Crystal  Theory  Remark  Calculated insulator band gap [eV]
amorphous Al0.8Zr0.2O1.16N0.29 on 4H-SiC  dielectric-dependent PBE0  a learned potential made the glass  5.594
Tb0.6In0.4O1.5 gate dielectric on WSe2 monolayer  dielectric-dependent PBE0  a learned potential made the glass; this method failed its lab check; 4f levels left out  4.255
Ge0.5Si0.5O1.22N0.52 gate dielectric on 4H-SiC  dielectric-dependent PBE0  a learned potential made the glass  5.422
amorphous Ta0.6Si0.4O1.4N0.6 on 4H-SiC  dielectric-dependent PBE0  a learned potential made the glass  4.491
Hf0.8Sr0.2O1.54N0.17 gate dielectric on GaN  dielectric-dependent PBE0  a learned potential made the glass  5.317
Al2Si2O7 gate dielectric on 4H-SiC  dielectric-dependent PBE0  a learned potential made the glass  8.555
Ti0.7Sc0.3O1.13N0.48 gate dielectric on GaN  dielectric-dependent PBE0  a learned potential made the glass  3.315
Ba0.7La0.3O1.15 gate dielectric on GaN  dielectric-dependent PBE0  a learned potential made the glass  4.186
La0.7Be0.3O1.35 gate dielectric on SiGe  dielectric-dependent PBE0  a learned potential made the glass; this method failed its lab check  5.675
B0.9Al0.1O1.5 gate dielectric on GaN  dielectric-dependent PBE0  a learned potential made the glass  10.032
Sc0.6Nb0.4O1.9 gate dielectric on GaN  dielectric-dependent PBE0  a learned potential made the glass  5.689
Ta0.6P0.4O2.5 gate dielectric on GaN  dielectric-dependent PBE0  a learned potential made the glass  6.305
Sc0.6La0.4O1.5 gate dielectric on GaN  dielectric-dependent PBE0  a learned potential made the glass  5.623
amorphous Ti0.7Ga0.3O1.35N0.34 on 4H-SiC  dielectric-dependent PBE0  a learned potential made the glass  3.913
Sc0.7Al0.3O1.29N0.14 gate dielectric on GaN  dielectric-dependent PBE0  a learned potential made the glass  5.274
Sc0.9Al0.1O1.29N0.14 gate dielectric on 4H-SiC  dielectric-dependent PBE0  a learned potential made the glass  5.005
La0.9Si0.1O1.55 gate dielectric on Si  dielectric-dependent PBE0  a learned potential made the glass; this method failed its lab check  5.441
La0.9Al0.1O1.5 gate dielectric on GaN  dielectric-dependent PBE0  a learned potential made the glass  5.279
Hf0.3Sn0.7O2 gate dielectric on GaN  dielectric-dependent PBE0  a learned potential made the glass  3.921
amorphous Zn0.9Al0.1O1.05 on 4H-SiC  dielectric-dependent PBE0  a learned potential made the glass  3.342
LaScO3 gate dielectric on GaN  dielectric-dependent PBE0  a learned potential made the glass  5.455
Hf2Lu2O7 gate dielectric on GaN  dielectric-dependent PBE0  a learned potential made the glass  6.029
amorphous Zn0.8Si0.2O0.87N0.22 on GaN  dielectric-dependent PBE0  a learned potential made the glass  3.537
BTaO4 gate dielectric on WS2 monolayer  dielectric-dependent PBE0  a learned potential made the glass; this method failed its lab check  6.521
CaSiO3 gate dielectric on GaN  dielectric-dependent PBE0  a learned potential made the glass  7.343
Zr0.7Ti0.3O1.45N0.36 gate dielectric on Si  dielectric-dependent PBE0  a learned potential made the glass; this method failed its lab check  3.906
MgN0.1O0.86 gate dielectric on SiGe  dielectric-dependent PBE0  a learned potential made the glass; this method failed its lab check  4.185
Nb0.6Si0.4O1.4N0.6 gate dielectric on GaN  dielectric-dependent PBE0  a learned potential made the glass  3.905
Ti0.6Ga0.4O1.8 gate dielectric on GaN  dielectric-dependent PBE0  a learned potential made the glass  5.156
Sc0.8Hf0.2O1.37N0.15 gate dielectric on GaN  dielectric-dependent PBE0  a learned potential made the glass  5.037
Al0.7Ti0.3O1.2N0.3 gate dielectric on GaN  dielectric-dependent PBE0  a learned potential made the glass  4.899
HfO2 gate dielectric on MoS2 monolayer  dielectric-dependent PBE0  a learned potential made the glass; this method failed its lab check  6.232